With r2SCAN+U, we obtain for Mn3Ti3Sb2O16 [P1] an elastic stiffness C44 of 51.0 GPa, an elastic stiffness C55 of 52.2 GPa, an elastic stiffness C66 of 66.9 GPa, an elastic stiffness C14 of -2.2 GPa, an elastic stiffness C15 of 8.5 GPa and an elastic stiffness C16 of -0.8 GPa.

With DFT (r2SCAN), we obtain for 2H-Ag a ratio of absorption cross-section to particle volume for a small sphere suspended in water at wavelengths of 400 to 700 nm of 54 μm²/μm³ and a ratio of absorption cross-section to particle volume for a small sphere suspended in water at wavelengths of 700 to 1350 nm of 0.65 μm²/μm³.